Simulation summary

## ZnO (zinc oxide) (space group P6_3mc), wurtzite, uniaxial tension along [2-1-13], all other stress components relaxed
DFT-r2SCAN results
d_min(Zn–O) at peak stress (neighbor pairs of the unstrained lattice): 1.97 angstrom
maximum Zn–O bond length at peak stress (bonds as defined in the unstrained crystal): 2.08 angstrom